According to HSE03, Al₆Ga₂Co (P-62m, hexagonal) has a near-Fermi-level density of states (DOS, window half-width ≈ 0.2 eV) of 0.220 states/eV per atom. According to HSE06+D3(BJ), Hf3Se2 (I4/mmm) has a near-Fermi-level density of states (DOS, window half-width ≈ 0.2 eV) of 0.248 states/eV per atom.